First-principles data

RPBE-D3//r2SCAN+rVV10 run on H2O adsorbed on amorphous HfO2 with 6.7 OH per nm², coverage 0.84 per nm², intact (remark: not checked against measurements; one small patch, and a learned potential made the glass) finished: adsorption energy, negative when adsorption is favourable = -0.66 eV
harmonic transition-state theory on RPBE//rev-vdW-DF2 run on breakdown of SiHOH already adsorbed on molybdenum (111) into OH* and SiH* finished: log10 of the forward rate constant in s⁻¹ at 200 °C = 10.3, log10 of the forward rate constant in s⁻¹ at 300 °C = 10.8, log10 of the forward rate constant in s⁻¹ at 400 °C = 11.2, log10 kb (s⁻¹ per site, unit coverages) at 300 °C = 7.8
ωB97M-V//r2SCAN+rVV10 with a CCSD(T) cluster correction run on otherwise hydrogen-terminated Si(110) surface, reaction SiH2Cl* → SiH* + HCl(g) (elimination from an adsorbed fragment; the group's Cl leaves with one of its own H atoms) at two bonded surface atoms (Si-SiH2Cl and Si-H), 1.25 nm² simulation cell (remark: not checked against measurements) finished: E_rxn to fully separated products = 3.09 eV, ΔE_rxn (adsorbed products, before desorption) = 3.00 eV, desorption energy of the gas-phase product = 0.09 eV
HSE06 on r2SCAN geometries run on Ga2O3 in the amorphous state, O atom (bonded to 3 Ga; 2.19 Å from the defect) at interstitial H (charge -1; as H on metal; nearest metals Ga at 1.6 Å, Ga at 1.7 Å, Ga at 2.5 Å, Ga at 2.6 Å and Ga at 3.2 Å) (remark: such values missed their lab check; a learned potential made the glass; usually not the lowest form at this charge) finished: ¹⁷O quadrupole coupling constant (C_Q) = 4.68 MHz
CCSD(T)//ωB97X-D3(BJ) run on dissociative ionization of gas-phase ZrH3Cl by electron impact to give ZrH3⁺ + Cl + 2e⁻ (remark: not checked against measurements) finished: thermochemical threshold Eth(0 K) = 12.72 eV
CCSD(T) with measured sublimation enthalpies run on reaction Ru(CH2CHCHCH2)(CO)3(g) + 9/16 chd(g) → Ru(s) + 15/16 C6H6(g) + 13/16 CH2CHCHCH2(g) + 3/2 CO2(g), chd: 1,3-cyclohexadiene finished: heat of reaction at 298 K (ΔH) = -0.80 eV
HSE06 run on interstitial hydrogen near the interface between amorphous HfO2 and the underlying amorphous InGa3Zn2O8, d = 0.9 Å from interface 1 into a-InGa3Zn2O8, bonding: 1 O (q = +1), 1 O (q = -1) (remark: one site in one model; the H stays a proton, with its electrons on the stack's own atoms; this method missed its lab check) finished: isotropic 115In hyperfine parameter at the most spin-polarized atom in charge state 0 = 4649.3 MHz
PW6B95-D3(BJ)//ωB97X-D3(BJ) run on reactant complex of the gas-phase reaction Si(CH3)3(NHSi(CH3)3) + HOSiH2OSiH2OH → Si(CH3)3(OSiH2OSiH2OH) + Si(CH3)3(NH2), singlet; path: proton relay through the neighboring OH; second reactant: a molecular model of a pair of neighbouring silanols; surface modeled: silica (remark: not checked against measurements) finished: H(298 K) − ΣH(free reactants, 298 K) = -45.0 kJ mol⁻¹
LAK on r2SCAN geometries run on amorphous InGaZnO4, In atom (bonded to 5 O; 2.77 Å from the defect) at interstitial H (charge +1; as a hydroxyl; nearest metals Ga at 2.4 Å, Ga at 2.6 Å, In at 2.7 Å, In at 2.8 Å and In at 2.8 Å) (remark: such values missed their lab check, which had only other elements; a learned potential made the glass) finished: ¹¹⁵In NQCC (C_Q) = 137 MHz
HSE06 run on wurtzite GaN with Yb on 25% of the cation sites, stress-free, one quasi-random Ga36Yb12N48 cell, single domain (remark: the same calculation in r2SCAN+rVV10 missed its lab check) finished: d33 piezoelectric coefficient = 9.9 pm/V, d31 piezoelectric coefficient = -4.2 pm/V, d15 piezoelectric coefficient = -3.7 pm/V, d33,f of a substrate-clamped film along the c axis = 6.10 pm/V
CCSD(T)//ωB97X-D3(BJ) run on dissociative electron attachment to gas-phase ZrHF yielding F⁻ and ZrH (remark: not checked against measurements; a ground state's spin is unsure) finished: thermochemical threshold Eth(0 K) = 3.53 eV
rev-vdW-DF2 run on epitaxial Ta film lattice-matched in plane to bare cubic TaN(100) (remark: the same calculation in r2SCAN+rVV10 missed its lab check on wetting; a layer relaxed to another structure in this method; a soft, vacancy-free slab, unlike the real crystal; the slab's layers can slide, which moves energies by 0.2 eV) finished: differential formation energy per atom of monolayer 3 (reference: unstrained bulk metal) = -0.08 eV
r2SCAN ΔSCF on HSE06 geometries run on atomistic model 2 of SiO2 on the (111) surface of silicon, mean line of the regular O atoms inside the amorphous SiO2 in a stack (remark: one small model of the interface) finished: O 1s core-electron binding energy (CEBE) from the Si VBM, anchored to one measured line = 532.49 eV
HSE06 + transition-state theory with r2SCAN prefactors run on oxygen vacancy in amorphous Ga–Zn–O (Ga:Zn = 1:1), sample-averaged (remark: a learned potential made the glass; not checked against measurements) finished: log D (base 10, D in cm²/s) for the +2 charge state at 100 °C = -25.0, log D (base 10, D in cm²/s) for the +2 charge state at 200 °C = -19.9, log D (base 10, D in cm²/s) for the +2 charge state at 300 °C = -16.6, log D (base 10, D in cm²/s) for the +2 charge state at 400 °C = -14.4
HSE06 on r2SCAN+rVV10 geometries run on a stack of MoS2, MoS2 and WS2 (bottom to top) in AbA CaC BcB stacking, sites lettered from the bottom, anions in capitals, strained to a common lattice (remark: not checked against measurements) finished: proportion of the conduction-band-edge state localised in layer 2 from the bottom = 100 %, proportion of the conduction-band-edge state localised in layer 3 from the bottom = 0.00 %
rev-vdW-DF2 on r2SCAN+rVV10 geometries run on hydrogenated amorphous silicon carbon nitride (SiCN:H) with 21 at.% H (model composition Si46N32C26H28), reaction Si-C + HF → Si-F + H-C of one molecule with one Si-C bond, at a representative 1.91 Å Si–C bond, with the attacked Si coordinated by 2 N and 2 C, and the leaving C by 4 Si at 98°, 118° and 137° to that bond (remark: the same calculation in r2SCAN+rVV10 missed its lab check on reaction energies; the glass is a bond-switching model; other bonds change too; this glass's gap and easiest reactions may be those of defects) finished: energy change on reaction, starting from the free gas and the gas-free glass (negative when favoured) = -0.24 eV